Computed values

According to DD-PBE0 on HSE06 geometries, a nickel interstitial in α-alumina (space group R3̄c, No. 167) (charge +2, spin 1, about S6 symmetry, nucleus: Ni with 6 O at 1.97 Å and 2 Al at 2.24 Å, part of the defect and with the most spin) has an integrated spin magnetization in the atom's Voronoi volume of 1.662 electrons.